## GeK₃Se₃ in C2/m
r2SCAN+rVV10 results
average phonon frequency of the K atoms: 106 cm^-1
average phonon frequency of the Ge atoms: 204 cm^-1
average phonon frequency of the Se atoms: 117 cm^-1

## Mg₁₅O₁₆Zn in P4/mmm
r²SCAN results
average phonon frequency of the Mg atoms: 351 cm^-1
average phonon frequency of the Zn atoms: 185 cm^-1
average phonon frequency of the O atoms: 446 cm^-1

## FO₃PSn in P2₁/c
r2SCAN+rVV10 results
average phonon frequency of the Sn atoms: 119 cm^-1
average phonon frequency of the P atoms: 639 cm^-1
average phonon frequency of the O atoms: 499 cm^-1
average phonon frequency of the F atoms: 359 cm^-1

## AlCr₂O₆Sc in R3
r2SCAN+U results
average phonon frequency of the Sc atoms: 296 cm^-1
average phonon frequency of the Al atoms: 398 cm^-1
average phonon frequency of the Cr atoms: 322 cm^-1
average phonon frequency of the O atoms: 487 cm^-1

## RbNbO(AsO4)Cl in P4/nmm
r²SCAN results
average phonon frequency of the Rb atoms: 64 cm^-1
average phonon frequency of the Nb atoms: 243 cm^-1
average phonon frequency of the As atoms: 332 cm^-1
average phonon frequency of the O atoms: 452 cm^-1
average phonon frequency of the Cl atoms: 145 cm^-1

## P₂S₆Th in P4₂/m
r2SCAN+rVV10 results
average phonon frequency of the Th atoms: 93 cm^-1
average phonon frequency of the P atoms: 413 cm^-1
average phonon frequency of the S atoms: 245 cm^-1

## GdNaO₂ in I4₁/amd
r²SCAN results
average phonon frequency of the Na atoms: 207 cm^-1
average phonon frequency of the Gd atoms: 141 cm^-1
average phonon frequency of the O atoms: 359 cm^-1

## Ba₂Nb₅O₉ in P4/mmm
r²SCAN results
centroid of the phonon DOS: 315 cm^-1
Debye temperature from the mean lattice vibrational frequency: 605 K
largest frequency gap in the phonon band structure: 7 cm^-1
zero-point energy: 58.6 meV/atom
constant-volume specific heat capacity at 298 K: 0.365 J/g·K